Q: What does HSEsol give for an indium(III) nitride(11$\bar{2}$0) slab (3.6-Å-thick slab)?
A: The ionization energy is 6.1 eV.